Computed values

* SnNiRhSc [I4̄m2], constrained to the ScRhPtSn lattice: LDA (VWN) net moment 0.00 μB per atom
* RuCe₂LiO₆ [C2/m]: r2SCAN meta-GGA net moment 0.10 μB per atom
* MnTe₅ [Cmmm]: rMS-RPBEl (remark: not the ground state) net moment 0.67 μB per atom
* Co₇Ru [P6̄m2]: HISS net moment 1.94 μB per atom